Calculated properties

At the LDA level, anatase TiO₂:Sc,Ta (1 Sc and 1 Ta at Ti sites, 16-formula-unit cell) (lowest-energy configuration found, zero stress, space group Pmm2, ideal anatase axes a ≤ b) (remark: not checked against measurements; includes local shifts around the defects) shows an avg. Ti polar shift ∥ a of 0.000 Å, an average polar displacement of Ti along b of 0.000 Å, an average polar shift of Ti in the c direction of 0.001 Å and an ionic polarization P_ion (nominal charges) of 0.3 μC cm⁻².
At the transition-state theory on r²SCAN+rVV10 level, the reaction N-AlMe(OiPr)* + NH2 → N-Al(OiPr)(CH2)* + NH3 (hydrogen abstraction by a radical; following N-H* + AlMe2(OiPr) → N-AlMe(OiPr)* + CH4; the grafted Al is bonded to one N and one NH2 of the surface) on AlN(10-10), with one NH2 on each top Al and one H on each top N (0.93 nm² cell) (remark: not checked against measurements) shows a log10 of the gas-surface reaction rate per available site (s⁻¹) at a reactant partial pressure of 1 Torr and 100 °C of 4.3, a log10 of the gas-surface reaction rate per available site (s⁻¹) at a reactant partial pressure of 1 Torr and 200 °C of 4.1, a log10 of the gas-surface reaction rate per available site (s⁻¹) at a reactant partial pressure of 1 Torr and 300 °C of 4.0, a log10 of the gas-surface reaction rate per available site (s⁻¹) at a reactant partial pressure of 1 Torr and 400 °C of 3.9, a common logarithm of the rate coefficient in s⁻¹ for reaction from the adsorbed state at T = 100 °C of 10.6 and a common logarithm of the rate coefficient in s⁻¹ for reaction from the adsorbed state at T = 200 °C of 10.8.
At the rev-vdW-DF2//r²SCAN+rVV10 level, the reaction [C6H6N]* + W(CO)6 → [C6H6N]W(CO)5* + CO at a full inhibitor layer of aniline (bound by aniline + OH* → C6H6N* + H2O; 4.5 per nm²) on amorphous Al₂O₃ surface bearing 7.2 OH groups per nm² (cell footprint 1.11 nm²) (remark: not checked against measurements; a structure isn't fully relaxed; from a constrained structure, not a true saddle; one patch of a glass that a learned potential made; the slab has a lower form) shows an apparent barrier (transition state vs. separated reactants) of 4.74 eV and an activation energy Ea referenced to the adsorbed state of 5.05 eV.
At the ωB97X-D3(BJ) level, gaseous WClBr4⁺ (singlet, cation of: tetrabromochlorotungsten) shows a Hirshfeld charge on W of 0.53 e, a Hirshfeld charge on Cl of 0.01 e, a lowest Hirshfeld (stockholder) charge at any one bromine centre of 0.08 e and a most positive Hirshfeld charge on a single Br atom of 0.12 e.
At the r²SCAN with half a core hole level, an O atom (of a hydroxyl; neighbours Zn at 2.00 Å (which has 4 O), Zn at 2.15 Å (4 O), In at 2.18 Å (6 O); H at 0.979 Å; 0.98 Å from the defect) at interstitial H (charge +1; as a hydroxyl; nearest metals Zn at 2.5 Å, Zn at 2.5 Å, In at 2.6 Å, Zn at 2.7 Å and Ga at 3.1 Å) in InGaZnO₄ with an amorphous structure (broadened by 1 eV, energy scale aligned to the experimental peak of ZnO) (remark: such values missed their lab check; a learned potential made the glass; includes a lasting rearrangement of the glass) shows a leading-edge position of the O K-edge XAS at σ_abs = 0.25 Mb of 533.80 eV, an E_centroid (O K-edge XAS, 528–548 eV) of 540.15 eV, an O K-edge XAS peak position (1st of 2 peaks) of 535.0 eV and an energy position of oxygen K-edge XANES peak 2 of 2 of 539.1 eV.
According to r2SCAN, interstitial F at the metastable form of the coincidence interface of tetragonal MoSi2(110) with O-terminated α-quartz SiO2(0001) (minimum-energy interstitial site, 1 solute atom/1.59 nm², supercell matching 9:7 surface cells, rotation θ = 19°, ε(SiO₂) = 4.4%, 4%) (remark: not checked against measurements; an idealized interface, with no sites tried inside the SiO2; the partner has distorted; the clean interface may be only metastable; the host has moments that may be an artifact) has a segregation energy relative to an interstitial site in bulk MoSi₂ (negative = favourable) of -7.00 eV.
According to ωB97X-D3(BJ), gaseous Mn(OH)⁺ (sextet, cation of: hydroxomanganese) has a R_Mn–O of 1.737 Å.
According to optB88-vdW//rev-vdW-DF2, CH3C(O)NC adsorbed on Co(0001) (remark: the same calculation in rev-vdW-DF2 missed its lab check) has an E_f (vs. CH₄(g), NH₃(g), H₂O(g), H₂(g)) of 3.37 eV.
At the transition-state theory on ωB97M(2)//PBE0-D3(BJ) level, the gas-phase reaction WCl5 + NH3 → WCl4(NH2) + HCl (remark: not checked against measurements; spin-orbit coupling is treated only roughly; the barrier from the reactants' complex may be much higher) shows a log10(k_obs/s⁻¹) under pseudo-first-order conditions, 100 Pa co-reactant, 200 °C of 0.7, a log10(k_obs/s⁻¹) under pseudo-first-order conditions, 100 Pa co-reactant, 300 °C of 1.0 and a log10(k_obs/s⁻¹) under pseudo-first-order conditions, 100 Pa co-reactant, 400 °C of 1.3.
At the B3LYP-D4/C-PCM level, OH⁻-mediated Si–Ge bond scission in the SiGe model cluster Si(GeH₃)₂F-GeH₃ in water (3 additional explicit water molecules, 1 M etchant, associative mechanism) (remark: this method missed its lab check; ωB97M-V's barriers for Ge and SiGe are far above those from measured etch rates) shows a Gibbs free energy increase at 25 °C between the two points that define the ωB97M-V barrier of 40.0 kJ mol⁻¹.
At the HSE06 on r²SCAN+rVV10 geometries level, polar orthorhombic (Pca21) HfO2 ((111) film at -3% biaxial strain) (remark: not checked against measurements) shows a theoretical band gap of 6.10 eV.
According to one-shot HSE06 on r²SCAN+rVV10 orbitals and geometries, a freestanding anatase-phase (I41/amd) TiO₂ nanosheet with (101) faces and 2 cation layers (unpassivated) (remark: not checked against measurements; one-shot gaps come out too wide in this compound; the k-mesh can miss a band edge) has a depth of the bulk conduction band minimum below the mean vacuum level of the two faces of 4.17 eV.